Computed values

According to transition-state theory on ωB97M-V//r²SCAN+rVV10, tetrakis(tert-butoxo)hafnium adsorbed on a full inhibitor layer of trimethoxy(propyl)silane (bound by Si(nPr)(OMe)3 + H* → SiC5H13O2* + CH4O; 2.5 per nm²) on a-HfO2 (6.7 OH/nm²) (A = 1.19 nm² per cell) (remark: not checked against measurements; crowded by its periodic images; one patch of a glass that a learned potential made; with estimated vibrations) has a log10 of the rate coefficient for molecular desorption in s⁻¹ at 150 °C of 9.7 and a log10 of the rate coefficient for molecular desorption in s⁻¹ at 250 °C of 11.8.
At the DD-r²SCAN level, Cr replacing In in bixbyite In2O3 (Ia-3, #206) (6-fold O-coordinated In site, mean distance 2.18 Å, total magnetic moment 2 μB for q = +1 and 3 μB for q = 0, metastable configuration for q = +1) (remark: the host also self-traps holes; such values missed their lab check) shows a vertical emission energy for radiative hole capture at charge state 0 of 0.27 eV and a vertical absorption energy for exciting a valence band electron to the defect at charge +1 of 2.16 eV.
At the binary-encounter-Bethe (BEB) theory on Hartree-Fock orbitals with an ωB97M-V threshold level, gaseous C5F10O (name: perfluoro(3-methyl-2-butanone)) (remark: not checked against measurements) shows an electron-impact total ionization cross section (TICS) at 100 eV of 16.0 Å², an electron-impact total ionization cross section (TICS) at 200 eV of 15.3 Å², an electron-impact total ionization cross section (TICS) at 500 eV of 10.4 Å² and an electron-impact total ionization cross section (TICS) at 1000 eV of 6.73 Å².
According to LAK on r²SCAN geometries, an O atom (neighbours Ga at 1.87 Å (which has 4 O), Zn at 2.07 Å (5 O), Zn at 2.10 Å (4 O), In at 2.36 Å (5 O); 3.22 Å from the defect) at an O vacancy holding two H (charge 0; as two H on metals; the missing O was bonded to 3 In and 1 Ga; nearest metals Ga at 1.9 Å, In at 2.3 Å, In at 2.6 Å, In at 2.6 Å and Ga at 3.3 Å) in a-In–Ga–Zn–O with cation ratio In:Ga:Zn = 2:1:2 (remark: such values missed their lab check; a learned potential made the glass) has a C_Q(¹⁷O) of 3.15 MHz and an EFG asymmetry parameter η of 0.58.
According to transition-state theory on optB88-vdW//r²SCAN+rVV10, the reaction Ru(tmm)(CO)3 → Ru(tmm)(CO)2* + CO* (Ru(tmm)(CO)3 = tricarbonyl(trimethylenemethane)ruthenium) at a full inhibitor layer of acetic acid (bound by AcOH → C2H3O2* + ½ H2; 5.6 per nm²) on bare TiN(100) surface (1.78 nm² slab cell, gas phase at 10 Pa) (remark: not checked against measurements; from a constrained structure, not a true saddle; its electronic state is in doubt; the final products' energy is unknown; with estimated vibrations) has a log₁₀ of the net reaction rate per surface site (s⁻¹) at 150 °C, side reactions ignored of -35.8, a log₁₀ of the net reaction rate per surface site (s⁻¹) at 250 °C, side reactions ignored of -29.5 and a log₁₀ of the net reaction rate per surface site (s⁻¹) at 350 °C, side reactions ignored of -25.1.
According to r²SCAN + Boltzmann transport with electron-phonon scattering, Heusler Ni2HfAl (Fm-3m) (remark: this method missed its lab check on Hall coefficients for a constant mean free path) has a low-field ordinary Hall constant at 295 K (positive if hole-like) of -0.319 ×10⁻¹⁰ m³/C and a phonon-limited Hall mobility μ_H at 295 K of 0.83 cm²/(V s).
At the LAK on r²SCAN+rVV10 geometries level, 2H-MoS2 (P63/mmc) with a substitutional Ta_Mo density of 7.7×10²⁰ cm⁻³ (4.17% of the Mo sublattice) (non-SOC calculation, bulk layered phase, ordered array of charge-neutral dopants, undoped lattice constants from r2SCAN+rVV10) (remark: not checked against measurements) shows a number of free holes contributed by each dopant atom of 1.
According to RPBE//rev-vdW-DF2, Si2H6* on Si-terminated PtSi(011) (setting with b < a < c) (remark: the same calculation in rev-vdW-DF2 missed its lab check) has an adsorption energy, with more negative values meaning stronger binding of 0.22 eV and a formation energy ΔE_f with respect to gaseous SiH4 and H2 of 0.34 eV.
According to r²SCAN+rVV10 on r²SCAN geometries, interstitial Na in borosilicate glass at 4 B : 15 Si (q = +1, mean over supercells) (remark: not checked against measurements; the glass is a bond-switching model) has a migration barrier over 10 Å from the lowest-energy site of 0.48 eV.
At the rev-vdW-DF2 level, the reaction HiPr-amd* → iPr-amd* + H* on Si-terminated NiSi2(111) (HiPr-amd: N,N'-diisopropylacetamidine, iPr-amd: N,N'-diisopropylacetamidinate) (remark: this method missed its lab check) shows a forward activation barrier from the adsorbed reactant of 0.80 eV and a transition-state energy relative to the gas-phase reactant of -0.63 eV.
According to r²SCAN+rVV10, the band of the antisymmetric C-H stretch of CH3 bonded to C (6 modes per cell) at the reacting site after the step O-H* + Hf(NEtMe)4 → O-Hf(NEtMe)3* + HNEtMe on (101)-oriented alpha-cristobalite SiO2 with 4.9 Q3 Si-OH surface sites per nm² (in-plane cell area of 1.6 nm²) (remark: such values missed their lab check in r2SCAN+rVV10; the product may have lower forms) has a ν̃_harm of the band's lowest-wavenumber component of 3081 1/cm and a harmonic vibrational frequency of the band's highest mode of 3102 1/cm.
At the HSE06 hybrid DFT level, Nb replacing C in 3C-SiC (remark: a charge may not be stable) shows a no-phonon line energy for electron trapping by the defect in charge state +2 of 1.50 eV, a relaxation energy for electron capture in charge state +2 of 0.42 eV, a mean phonon energy of the q → q − 1 electron-capture transition with q = +2 of 58 meV, a lower bound on the electron–phonon coupling strength (Huang–Rhys S) for electron capture at defect charge +2 of 7.3, a classical nonradiative multiphonon (NMP) barrier for electron capture in charge state +2 of 0.68 eV and a free-to-bound emission peak (radiative electron capture, initial q = +2) of 1.07 eV.
According to PBEsol + Boltzmann transport with a constant mean free path, LiMgAuSn (F-43m) (r2SCAN structure) (remark: not checked against measurements; the lattice has imaginary phonons at 295 K in one or more functionals) has an orbital MR (B ⊥ I, Bλ = 100 T nm, three-axis average) of 2.4 %, an orbital MR (B ⊥ I, Bλ = 1000 T nm, three-axis average) of 66 %, a longitudinal orbital magnetoresistance Δρ/ρ at Bℓ = 100 T nm, averaged over three axes of 2.4 % and a longitudinal orbital magnetoresistance Δρ/ρ at Bℓ = 1000 T nm, averaged over three axes of 29 %.
According to DFT (PBEsol), Mg-substituted polar orthorhombic Hf0.5Zr0.5O2 with Mg on 6.25% of cation sites and 3.12% of the O sites vacant to compensate it ((111) film with ε_xx = ε_yy = +2% in the film plane, one quasirandom Hf15Zr15Mg2O62 supercell, monodomain, index 1 for the long axis, index 3 for the polarization direction relative to fluorite) (remark: not checked against measurements) has an elastic stiffness coefficient c44 (Voigt notation) of 64 GPa, an elastic stiffness coefficient c55 (Voigt notation) of 57 GPa and an elastic stiffness coefficient c66 (Voigt notation) of 84 GPa.
According to HSE06 hybrid DFT, a Si atom (bonded to 3 O at 1.64 to 1.65 Å and 1 Si at 2.62 Å; 1.3 Å from the defect's centre; 3.1 Å into the amorphous SiO2 from the interface) at an O vacancy (charge 0; 3.0 Å into the amorphous SiO2 from the interface) in a stack of SiO2 on (001)-oriented Si0.75Ge0.25 strained to match the silicon lattice (remark: one small model of the interface; the alloy is an ordered stand-in) has a ground-state IAO charge of Si of 1.39 e.
At the rev-vdW-DF2 level, a single In impurity on a subsurface Ni site 2.0 Å deep in ferromagnetic Ni(111) (remark: this method missed its lab check on pure metals) shows an E_sub (In from InH3(g) − 3/2 H2(g), Ni to FM bulk Ni) of -1.77 eV and an energy change on moving the impurity to this site from an equivalent site 4.0 Å below the surface of -0.05 eV.
According to DFT (PBEsol), Fe-substituted polar orthorhombic HfO2 with Fe on 12.5% of cation sites and 3.12% of the O sites vacant to compensate it (zero stress, single Hf28Fe4O62 SQS cell, homogeneous polarization switching with polar and spacer layers interchanged) (remark: not checked against measurements; an electronic state is unsure) has an energy of the polarization-reversed state with respect to the starting state, for a fixed dopant arrangement of 45.2 meV per formula unit and a half of the polarisation reversal 2P_s along the c-axis of 45.7 μC/cm2.
According to detailed balance with unit sticking on r²SCAN+rVV10//rev-vdW-DF2, the CH2CH2CH2CH2CHCH ring adsorbed on the silicon-terminated (210) face of TiSi (axes ordered b < c < a) (remark: the same calculation in rev-vdW-DF2 missed its lab check on binding energies) has a lg(k_des/s⁻¹) at T = 200 °C of 7.7, a lg(k_des/s⁻¹) at T = 300 °C of 9.1 and a lg(k_des/s⁻¹) at T = 400 °C of 10.1.
According to transition-state theory on r²SCAN+rVV10, the reaction O-H* + Ru(EtCp)2 → O-Ru(EtCp)* + EtCpH (Ru(EtCp)2 = bis(ethylcyclopentadienyl)ruthenium) at a full inhibitor layer of (dimethylamino)trimethylsilane (bound by SiMe3(NMe2) + H* → SiC3H9* + C2H7N; 3.0 per nm²) on hydroxylated monoclinic ZrO2(-111), with 4.5 bridging OH per nm² (1.33 nm² cell, gas at 10 Pa) (remark: not checked against measurements; from a constrained structure, not a true saddle; the final products' energy is unknown; with estimated vibrations) has a log₁₀ of the net reaction rate per surface site (s⁻¹) at 150 °C, side reactions ignored of -67.1, a log₁₀ of the net reaction rate per surface site (s⁻¹) at 250 °C, side reactions ignored of -54.6 and a log₁₀ of the net reaction rate per surface site (s⁻¹) at 350 °C, side reactions ignored of -46.2.
According to BEEF-vdW on rev-vdW-DF2 geometries, an ordered monolayer of the thiol C12H26S (R-SH → RS* + H*, R = dodecyl, H* on a surface anion) on bare Cu2O(111) (4.84 molecules per nm², 3 per cell) (remark: not checked against measurements; a non-stoichiometric surface may be more stable; the molecules pull a cation off the surface, and may etch it) has an energy change per molecule on reaction of the gas with the uncoated surface (negative if energy is released) of -2.13 eV.
At the HSE06-D3(BJ)//r²SCAN+rVV10 level, MoCl5 adsorbed on a full inhibitor layer of aniline (bound by aniline + OH* → C6H6N* + H2O; 3.9 per nm²) on a-Ta2O5 (4.7 OH/nm²) (A = 1.27 nm² per cell) (remark: not checked against measurements; its electronic state is in doubt; one patch of a glass that a learned potential made; the adsorbed precursor is ionized, so this holds only at about one per cell; the slab has a lower form) shows a molecular adsorption energy, E(surface + molecule) − E(surface) − E(molecule) of -1.01 eV.
According to rev-vdW-DF2, adsorbed AlH2(Me-amd) on the mixed Al/Sc-terminated Al3Sc(111) surface (Me-amd: N,N'-dimethylacetamidinate) (remark: some starts fell apart, so it may be short-lived) has a nearest-neighbour C_ads–Al_surf distance of 2.10 Å, a d_max(Al-N) within the adsorbate of 2.27 Å, a d_max(C-N) within the adsorbate of 1.52 Å, a C–C bond length in the adsorbate of 1.52 Å and a d_max(Al-H) within the adsorbate of 1.69 Å.
According to CCSD(T)//ωB97X-D3(BJ), the gas-phase dissociative ionization e⁻ + i-Si4H10 → SiH(SiH3)2 + SiH3⁺ + 2 e⁻ (remark: not checked against measurements) has an E_th (thermochemical, 0 K) of 11.24 eV.
At the ωB97X-D3(BJ) level, gaseous SnEtCl3⁻ (doublet, anion of: trichloro(ethyl)tin) shows a center–ligand internuclear distance R(Sn–C) of 2.154 Å, a center–ligand internuclear distance R(Sn–Cl) of 2.503 Å, a C-Sn-Cl bond angle (min.) of 94 deg, a maximum C-Sn-Cl angle of 95 deg, a smallest ∠(Cl–Sn–Cl) of 119 deg and a largest Cl–Sn–Cl bond angle of 120 deg.
According to HSE06 hybrid DFT, LaPtIn (P-62m, #189) (r2SCAN-optimized geometry) has a v_F (Fermi-surface average) of 4.70 ×10⁵ m/s.
According to B2GP-PLYP-D3(BJ)//ωB97X-D3(BJ), Mo(CO)2⁻ formation by electron attachment to gas-phase MoCl(CO)2 with loss of a neutral chlorine atom (remark: not checked against measurements; a ground state's spin is unsure) has an E_th (thermochemical, 0 K) of 2.82 eV.
According to r²SCAN+rVV10, Ti-site-substituted SrTiO3 in the perovskite structure (6 Sn per 8 f.u.) (one quasirandom arrangement, vanishing stress tensor, sp. gr. P21, pseudocubic directions labeled so that a ≤ b ≤ c) (remark: not checked against measurements; omits the quantum motion that keeps real SrTiO3 non-polar; includes local shifts around the defects) has a mean polar off-centring of titanium along the a axis of 0.106 Å, a mean polar displacement Δ_Ti along b of 0.000 Å, a mean Ti polar displacement ⟨u_c⟩ of 0.000 Å and an ionic polarisation using formal charges of 4.6 μC/cm2.
According to r²SCAN+rVV10, the etch step O2(g) → O (on 1 Ir) + O (on 3 Ir) (O2 breaking its O-O bond) on bare Ir(111) (1.02 nm² cell) has an O-O distance at the transition state, a bond that the reaction breaks of 1.67 Å and a lower bound for the TS imaginary mode (magnitude) of 468 1/cm.
According to rev-vdW-DF2, an adlayer of RhCp on Rh(211) (in-plane cell area 1.78 nm²) (remark: not checked against measurements) has a ΔE_f per adsorbate at 0.6 nm^-2 vs. Rh(s), CH4(g), H2(g), mean of 4.09 eV, a ΔE_f per adsorbate at 1.1 nm^-2 vs. Rh(s), CH4(g), H2(g), mean of 3.97 eV, a ΔE_f per adsorbate at 1.7 nm^-2 vs. Rh(s), CH4(g), H2(g), mean of 4.11 eV, a ΔE_f per adsorbate at 2.2 nm^-2 vs. Rh(s), CH4(g), H2(g), mean of 4.14 eV, a ΔE_f per adsorbate at 2.8 nm^-2 vs. Rh(s), CH4(g), H2(g), mean of 4.25 eV and a ΔE_f per adsorbate at 3.4 nm^-2 vs. Rh(s), CH4(g), H2(g), mean of 4.40 eV.
At the r2SCAN meta-GGA level, Pd/Si-terminated Fe2P-type Pd2Si(0001) with one adsorbed O atom per cell (cut with its top layer 1.75 Å above the next (Pd/Si) layer, termination variant 1, 145 Å² surface cell) shows a mean interatomic distance of bonded Pd–O pairs linking added atoms and substrate of 2.30 Å and a mean interatomic distance of bonded Si–O pairs linking added atoms and substrate of 1.58 Å.
According to RPBE-D3//r²SCAN+rVV10, TiCl4 over fluorinated c-Y2O3(111) (bixbyite, 9.3 F per nm²) (adsorbed without dissociation, 0.52/nm²) (remark: not checked against measurements; one of several forms of this termination) has an E_ad (negative values indicate attraction to the surface) of -1.63 eV.
At the ωB97M-V/SMD//B3LYP-D4 level, the intermediate in the aqueous cleavage of the Ga-Sb bond of GaCl2(H2O)-SbH2 (a cluster model of GaSb) by acid hydrolysis with H3O⁺ (3 further explicit waters, etchant at 1 mol/L, hydrolysis; at this point: with the bond whole and no new group other than water on the metal) shows a Wiberg bond index (WBI) for the Ga-Sb bond to the departing group of 0.80, an IAO charge on the central Ga atom of 0.80 e and a net atomic charge of the leaving Sb from IAO population analysis of 0.75 e.